Computed values

When a Zn substitutional on As (site 2 of 2) in a sheet of As2S2Se (1 in 8) is calculated with r2SCAN meta-GGA, the valence band maximum below the vacuum level is 5.89 eV.